Calculated properties

MgOSc3 in Pmmm by r2SCAN meta-GGA → mean Bader charge (Sc) 0.80 e, mean Bader charge (O) -1.61 e
Ca2S3Sn in Immm by r2SCAN meta-GGA → mean Bader charge (Ca) 1.52 e, mean Bader charge (Sn) 1.06 e, mean Bader charge (S) -1.37 e
Ba2InS5Sn in Cmc21 by r2SCAN+rVV10 → mean Bader charge (Ba) 1.50 e, mean Bader charge (In) 1.26 e, mean Bader charge (Sn) 1.34 e, mean Bader charge (S) -1.12 e
pyrite-type iridium ditelluride by r2SCAN meta-GGA → mean Bader charge (Ir) -0.40 e, mean Bader charge (Te) 0.20 e
AlC2Cr4P in P-6m2 by r2SCAN meta-GGA → mean Bader charge (Cr) 0.93 e, mean Bader charge (Al) 0.20 e, mean Bader charge (C) -1.52 e, mean Bader charge (P) -0.86 e
CuScSe3Sr in P21/m by r2SCAN meta-GGA → mean Bader charge (Sr) 1.52 e, mean Bader charge (Cu) 0.30 e, mean Bader charge (Sc) 1.81 e, mean Bader charge (Se) -1.21 e
BiO6SbW in C2 by r2SCAN meta-GGA → mean Bader charge (Bi) 2.02 e, mean Bader charge (W) 3.11 e, mean Bader charge (Sb) 2.00 e, mean Bader charge (O) -1.19 e
CaIn2Ga in P4/mmm by r2SCAN meta-GGA → mean Bader charge (Ca) 1.29 e, mean Bader charge (In) -0.36 e, mean Bader charge (Ga) -0.57 e
C13H11Cl2N2Sb in P21/m by r2SCAN+rVV10 → mean Bader charge (N) -1.37 e, mean Bader charge (H) 0.09 e, mean Bader charge (C) 0.12 e, mean Bader charge (Sb) 1.54 e, mean Bader charge (Cl) -0.70 e
Br4CoLi2 in P2/m by r2SCAN+U → mean Bader charge (Li) 0.91 e, mean Bader charge (Co) 1.14 e, mean Bader charge (Br) -0.74 e
InNSr2 in P21/m by r2SCAN+rVV10 → mean Bader charge (Sr) 1.34 e, mean Bader charge (In) -0.71 e, mean Bader charge (N) -1.96 e
CoPtRuO6 in P-31c by r2SCAN+U → mean Bader charge (Co) 1.53 e, mean Bader charge (Pt) 1.76 e, mean Bader charge (Ru) 2.11 e, mean Bader charge (O) -0.90 e